formula; theory; result
reaction of MoOCl4 with CH3SH to form MoO(CH3S)Cl3 and HCl in the gas phase; ωB97X-D3(BJ); "activation entropy at 298 K and 1 bar relative to the separated reactants on the singlet surface -170.1 J/(mol K); zero-point energy correction to the activation enthalpy from separated reactants (singlet pathway) -3.5 kJ/mol"
abstraction RuH2(PF3)4(g) + CH3(g) → RuH(PF3)4(g) + CH4(g); ωB97X-D3(BJ); "entropy change from separated reactants to the transition state on the doublet potential energy surface at 298 K and 1 bar -125.8 J/(mol K); vibrational zero-point component of Δ‡H on the doublet PES referenced to the separated reactants 3.4 kJ/mol"
protonolysis channel of the gas-phase VCl4 + (CH3)2NNH2 reaction leading to V(CH3N(CH3)NH)Cl3 + HCl; ωB97X-D3(BJ); "entropy change from separated reactants to the transition state on the doublet potential energy surface at 298 K and 1 bar -179.3 J/(mol K); vibrational zero-point component of Δ‡H on the doublet PES referenced to the separated reactants -7.3 kJ/mol"